First-principles data

Within the mean of r²SCAN and BEEF-vdW, O on a monolayer Pd skin over a Pt interlayer on Pd(111) is found to have an O adsorption energy (θ = 1/2 → 1 ML) of 0.64 eV and a swap energy of the two topmost layers of the oxygen-covered surface of 0.11 eV/atom.